Simulation summary

Within ωB97M-V/SMD//B3LYP-D4, the first transition state in the aqueous cleavage of the Si-O bond of SiF3-OB(OH)2 (a cluster model of borosilicate glass) by H3PO4 (3 further explicit waters, etchant at 1 mol/L, associative path; at this point: Si-O forms) is found to have a bond order (Wiberg) of the Si–O linkage to the departing fragment of 0.74, a charge of the central Si in Knizia's intrinsic atomic orbital scheme of 2.09 e, a q_IAO(leaving O) of -0.87 e and a forming-bond Si–O Wiberg index of 0.21.
RuO4 adsorbed on a full inhibitor layer of 3-hexyne (bound by hexyne → C6H9* + ½ H2; 3.2 per nm²), less one molecule per cell, on bare Ru(0001) (1.57 nm² cell, gas at 10 Pa) was studied in transition-state theory on r²SCAN+rVV10 (remark: not checked against measurements; with estimated vibrations), where its common logarithm of the fraction of sites occupied by the intact molecule at equilibrium at 250 °C, disregarding reactions equals 0.0.
Within ωB97M-V/SMD//B3LYP-D4, the aqueous cleavage of the Si-O bond of Si(OH)3-OSi(OH)3 (a cluster model of SiO2) by HF with HCl (3 further explicit waters, etchant at 1 mol/L, its parts already together, associative path) (remark: this method missed its lab check) is found to have a gas-phase electronic contribution to ΔG‡ at 25 °C of -95.8 kJ/mol, a continuum solvation term of the activation Gibbs energy ΔG‡ at 25 °C of 60.3 kJ/mol, a zero-point energy contribution to the Gibbs free energy of activation at 25 °C of 21.5 kJ/mol, a thermal enthalpy contribution to the Gibbs free energy of activation at 25 °C of -5.3 kJ/mol and an activation entropy term −TΔS‡ at 25 °C of 68.2 kJ/mol.
Within HSE06 on r²SCAN geometries, a Zn atom (bonded to 4 O; 2.83 Å from the defect) at interstitial H (charge -1; as a hydroxyl; nearest metals Zn at 2.2 Å, Ga at 2.2 Å, Ga at 2.6 Å, Zn at 2.8 Å and In at 3.1 Å) in a-InGaZnO4 (remark: such values missed their lab check; a learned potential made the glass; metals trap two of the electrons, and in HSE06 such forms are almost never as stable as charge +1; includes a lasting rearrangement of the glass) is found to have a QCC C_Q for Zn-67 of 29.1 MHz.
Within r2SCAN meta-GGA, an In atom (bonded to 6 O; 2.66 Å from the defect) (the higher in coupling of 2 such) at an O vacancy holding two H (charge +2; as one H on metal and a hydroxyl; the missing O was bonded to 4 In; nearest metals In at 2.0 Å, In at 2.3 Å, In at 2.4 Å, In at 3.0 Å and In at 3.7 Å) in a-In2O3 (remark: such values missed their lab check, which had only other elements; a learned potential made the glass) is found to have a ¹¹⁵In quadrupolar coupling constant C_Q of 219 MHz and an electric field gradient asymmetry parameter of 0.32.
A Ga atom (neighbours O at 1.82, 1.85, 1.88 and 1.88 Å; nearest metal Ga at 2.87 Å; 4.81 Å from the defect) at interstitial H (charge 0; as a hydroxyl; nearest metals Ga at 2.1 Å, Ga at 2.4 Å, Ga at 2.6 Å, Ga at 2.9 Å and Ga at 3.4 Å) in a-Ga2O3 was studied in r2SCAN meta-GGA (remark: not checked against measurements; a learned potential made the glass; this method's Ga and In couplings were 30 to 70% too small in two measured radicals; the isotropic part lacks core polarization; this form is never the stable one in HSE06), where its isotropic component of the ⁶⁹Ga hyperfine coupling tensor equals 46.5 MHz, its ⁶⁹Ga principal HFCC (smallest in magnitude) equals 43.3 MHz, its ⁶⁹Ga hyperfine tensor eigenvalue of second-largest magnitude equals 43.5 MHz and its largest-magnitude principal value of the ⁶⁹Ga hyperfine tensor equals 52.7 MHz.
Within r2SCAN meta-GGA, interstitial N at the coincidence interface of B20 CoSi(001) with TiN(001) (one solute atom per 0.77 nm², matched at 4:9 surface cells, rotated by 0°, TiN strained by -2.4% and -2.4%) (remark: this method missed its lab check; an idealized interface, with no sites tried inside the TiN; the host has moments that may be an artifact; the interface was relaxed in a higher electronic state) is found to have a ΔW_sep per solute atom (Rice-Wang), solute on the CoSi fracture surface, negative for embrittlement of 0.03 eV and a segregation-induced change in W_sep per unit area (solute staying on the CoSi fracture surface) of 0.01 J/m^2.
Within r²SCAN ΔSCF on HSE06 geometries, an O atom (bonded to 3 Al at 1.79 to 1.87 Å; 2.1 Å from the defect's centre; 2.0 Å into the amorphous Al2O3 from the interface) at an O vacancy with added 2 H (charge +2; 1.2 Å into the amorphous Al2O3 from the interface) in a stack of a-Al2O3 on a-InGaZn4O7 (remark: atoms' shifts narrowly missed their lab check; one small model of the interface; includes a wider rearrangement of the stack) is found to have a ΔEB(O 1s) relative to the same atom in the defect-free system of 1.47 eV.
the second saddle point on the path by which F⁻ cleaves the Si–N bond of the SiCN model compound Si(NH2)3-NHSi(CH3)3 in water (3 further explicit waters, etchant at 1 mol/L, associative path; at this point: H transfer) was studied in ωB97M-V/SMD//B3LYP-D4, where its bond order (Wiberg) of the Si–N linkage to the departing fragment equals 0.49, its charge of the central Si in Knizia's intrinsic atomic orbital scheme equals 1.74 e and its q_IAO(leaving N) equals -1.03 e.
Within HSE06+rVV10 on r²SCAN+rVV10 geometries, isolated Sn atom on substrate-free 1H-WS2 single layer with a same-side S vacancy pair on nearest-neighbour sites of the upper face (remark: the same calculation in r2SCAN+rVV10 missed its lab check) is found to have an Eb at the lowest-energy site, relative to the free atom (positive = bound) of 3.44 eV, a saddle-point energy for permeation relative to the free atom of 2.51 eV, a ΔE at the most stable site, relative to an adatom on the defect-free sheet of -2.45 eV and a saddle-point energy for permeation through the sheet, relative to an adatom on the pristine sheet of 3.49 eV.
Within HSE06 hybrid DFT, a Si_{Y}-V_{O} pair in cubic Y2O3 (lowest formation energy configuration for each q) (remark: the supercell may bias an open shell's anisotropy; not checked against measurements) is found to have a (+3/+2) charge transition level above the VBM at -1.5% hydrostatic volume change of 3.318 eV, a (+3/+2) charge transition level above the VBM at +1.5% hydrostatic volume change of 3.420 eV, an ε(+3/+2) − E_VBM at -2% (001) biaxial strain, lowest-energy orientation of 3.255 eV, an ε(+3/+2) − E_VBM at +2% (001) biaxial strain, lowest-energy orientation of 3.384 eV, a (+3/+2) charge transition level above the VBM at -1% strain under uniaxial stress along [110], most favorable defect orientation of 3.385 eV and a (+3/+2) charge transition level above the VBM at +1% strain under uniaxial stress along [110], most favorable defect orientation of 3.404 eV.
Within harmonic transition-state theory on rev-vdW-DF2, the reaction Ni(CH3N(CH3)CH2C(CH3)O)(dmap)* → Ni(dmap)* + CH3N(CH3)CH2C(CH3)O* on Ni/Si-terminated NiSi(111) (dmap: 1-dimethylamino-2-propoxide) (remark: this method missed its lab check on barriers; the saddle has no imaginary mode on a rigid slab; the surface itself rearranges; further bonds break past the saddle) is found to have a log10 of the forward rate coefficient in s⁻¹ at 200 °C of 9.9, a log10 of the forward rate coefficient in s⁻¹ at 300 °C of 10.5, a log10 of the forward rate coefficient in s⁻¹ at 400 °C of 11.0 and a lg(k_rev/s⁻¹) at 300 °C, site-normalised, unit coverages of -5.5.